DFT results

With DFT (r2SCAN), we obtain for the (100) surface of K2HOBr (No. 11) (19.0 Å film) an ionization energy of 4.68 eV.
Calculations on the (100) surface of Cs2ZrCl4Br2 (No. 12) (12.8 Å film) with HSEsol yield an ionization energy of 6.97 eV.
With PBEsol+D3, we obtain for the (100) surface of NaMg2InSe4 (I-42m) (15.6 Å film) an ionization energy of 5.30 eV.
Calculations on the (100) surface of MgAg2GeS4 (No. 82) (14.1 Å film) with DFT (LDA) yield an ionization energy of 6.26 eV.
With r²SCAN+D4, we obtain for the (11-20) surface of ordered BaS0.25Se0.75 (No. 166) (6.9 Å film) an ionization energy of 3.64 eV.
With DFT (LDA), we obtain for a freestanding sheet of Hf2SnS5Se an ionization energy of 6.44 eV.
Calculations on the (110) surface of K3NbO2S2 (No. 42) (10.3 Å film) with HISS yield an ionization energy of 6.41 eV.
With DFT (PBEsol), we obtain for the (010) surface of Ag2TlAsS4 (No. 23) (16.9 Å film) (remark: doubtful: the cells may differ in a second way, such as a distortion that only some of them made, so their differences needn't come from the stated change) an ionization energy of 5.18 eV.
Calculations on the (100) surface of RbAgHgTe2 (No. 12) (6.9 Å film) with DFT (r2SCAN) yield an ionization energy of 4.09 eV.
With DFT (r2SCAN), we obtain for the (11-20) surface of FrK2H3 (No. 164) (8.3 Å film) an ionization energy of 3.40 eV.
Calculations on the (100) surface of stannite Cu2CdSiTe4 (15.2 Å film) with DFT (LDA) yield an ionization energy of 5.30 eV.
Calculations on a sheet of LaI3 (Cmcm) (1 layer) with r²SCAN+D4 yield an ionization energy of 6.32 eV.
Calculations on the (100) surface of cadmium diarsenide (CdAs2) (No. 33) (10.3 Å film) with hybrid DFT (HSE06) yield an ionization energy of 4.91 eV.
With hybrid DFT (HSE06), we obtain for the (100) surface of AgTlI2 (No. 140) (12.3 Å film) an ionization energy of 6.58 eV.
Calculations on the (11-20) surface of PbSn2Se2Te (No. 156) (8.6 Å film) with DFT (r2SCAN) yield an ionization energy of 4.68 eV.
Calculations on the (11-20) surface of HgAsP (R3m) (5.1 Å film) with DFT (r2SCAN) yield an ionization energy of 5.00 eV.